Calculated properties

monoclinic PtTa₂Te₆ in C2/m, #12, at 1 GPa
functional: rev-vdW-DF2
cell volume per atom: 26.4 Å³/atom

orthorhombic BaCa₂Sn in Cmcm, #63, +1.6% biaxial strain in the (001) plane
functional: GGA-PBEsol
cell volume per atom: 38.5 Å³/atom

monoclinic Ta₂WMo₆ in C2/m, #12, +1% uniaxial strain along [001]
functional: HSE06 hybrid DFT
cell volume per atom: 16.0 Å³/atom

triclinic InAl₄AsPSb₃ in P1, #1, P1 order with 80% unlike pairs
functional: HSE06 hybrid DFT
cell volume per atom: 26.9 Å³/atom

trigonal TiSn₂S₆ in P-31m, #162
functional: rev-vdW-DF2
cell volume per atom: 21.9 Å³/atom

orthorhombic Ni₂AgCu₅ in Pmm2, #25, -3% uniaxial strain along [100]
functional: EAM (force field)
cell volume per atom: 12.4 Å³/atom

SrMnNiAs2 in I-4m2
functional: r2SCAN meta-GGA
cell volume per atom: 19.8 Å³/atom

tetragonal Nb₇Pb in I4/mmm, #139
functional: GGA-PBEsol
cell volume per atom: 18.2 Å³/atom